According to DD-RSH-CAM, a Br substitutional on Se in AgAlGeSe4 in I-4 (1 in every 20 substituted) has a calculated widest gap near the Fermi level of 1.238 eV, a calculated gap between filled and empty levels of 1.238 eV, a net spin moment of the cell of 1 μB and a largest spin moment on one atom of 0.237 μB. As measured, undoped AgAlGeSe4 (phase not stated) has an optical gap of 2.02 eV (298 K).

According to HSE06, a Na substitutional on Mo in wolframite-type MgMoO4 in P2/c (1 in every 4 substituted) has a substitution energy of 11.65 eV.

At the CHGNet 0.3.0 (machine-learned potential) level, the (010) surface of V4W5 in C2/m (8.6 Å film) shows a surface energy of 2.23 J/m2.

According to r²SCAN, a Mo substitutional on W in Nb5WC3 in P3m1 (1 in every 4 substituted) has a substitution energy of -0.12 eV.

At the PBEsol level, a neutral Mg vacancy defect in MgWPd6 in P4/mmm (32-atom host supercell) shows a density of states within about 0.4 eV of the Fermi level of 0.519 states/eV per atom.

According to r²SCAN, the (110) surface plane of CrGeO4 in I41md (6.6 Å thick) has a magnetic moment of 0.33 μB/atom.

At the r²SCAN+rVV10 level, an isolated sheet of SrGe2P2 in R-3m (2-layer-thick film) shows an electron affinity of 3.92 eV.

According to LDA, Zn6GeO8 in Fm-3m (remark: doubtful: it includes the strain energy of another functional's geometry) has a formation energy of -1.68 eV/atom.